Calculated properties

| compound | symmetry | method | cell volume per atom [Å³ per atom] |
|---|---|---|---|
| langasite-type Ba$_{3}$Ga$_{3}$NbSi$_{2}$O$_{14}$ | - | r2SCAN meta-GGA | 14 |
| monoclinic Sr$_{3}$MgTa$_{2}$O$_{9}$ | P2$_{1}$/c, #14 | r2SCAN meta-GGA | 13 |